- BaLa2C6 (Fmmm): r2SCAN+rVV10 volume per atom 19.1 Å³ per atom
- PdRaP (P21/c): DFT (r2SCAN) formation energy per atom -1.00 eV/atom
- AcCBr (C2/m): r2SCAN+rVV10 calculated Eg 0.00 eV
- AlB2-type Ga2Ba, (10-12) face: DFT-PBE surface energy γ 0.69 J/m2
- CaCs2F4 (I4/mmm): hybrid DFT (HSE06) calculated Eg^dir 8.35 eV
- SnSr (Cmcm): DFT-PBE magnetic moment per atom 0.00 μB/atom
- PaSi (Cmcm): DFT (r2SCAN) volume per atom 21.3 Å³ per atom
- Rh(111) with an overlayer of iridium, held at +1.4% strain and 100 °C: RPBE harmonic vibrations frequency of the M–CO stretching mode for atop-bound CO 530 cm^-1, ν(C–O) of atop CO 2043 cm^-1
- Ta2CSb2 (P-3m1): DFT (r2SCAN) volume per atom 19.7 Å³ per atom
- Ni5Bi2As4 (P-3m1): DFT (r2SCAN) formation energy per atom -0.21 eV/atom
- SnSe:Na (N_Na = 10^19.45 cm⁻³, T_growth = 200 °C, anion share = 1): HSE (33% exact exchange) acceptor ionisation energy 0.00300 eV
- Be4MgCaAs4 (P-3m1): r2SCAN+rVV10 volume per atom 16.6 Å³ per atom